compound & space group & functional & states at the Fermi level [per eV per atom] \\
\hline
orthorhombic GdYB$_8$ & No. 65 & r2SCAN meta-GGA & 0.099 \\
tetragonal La$_2$Pd$_4$Ga$_3$Sb & No. 115 & r2SCAN meta-GGA & 0.59 \\
YCoGe2 & Cmcm & r2SCAN meta-GGA & 0.43 \\
Ta2Rh4Zn3 & C2/m & r2SCAN meta-GGA & 0.35 \\
triclinic Cu$_3$Ta$_{14}$S$_{24}$ & No. 1 & r2SCAN meta-GGA & 0.24 \\
RhPdGa2 & C2/m & r2SCAN meta-GGA & 0.34 \\
Mg14MnAl & Amm2 & r2SCAN meta-GGA & 0.40 \\
monoclinic MgPd$_5$ & No. 12 & r2SCAN meta-GGA & 1.21 \\
monoclinic Sc$_4$CSeS$_2$ & No. 10 & r2SCAN meta-GGA & 0.33 \\
monoclinic MgAu$_2$Sn & No. 6 & r2SCAN meta-GGA & 0.34 \\
orthorhombic UIrGe & No. 62 & r2SCAN meta-GGA & 0.49 \\
orthorhombic Fe$_3$NiP$_2$ & No. 26 & r2SCAN meta-GGA & 0.39 \\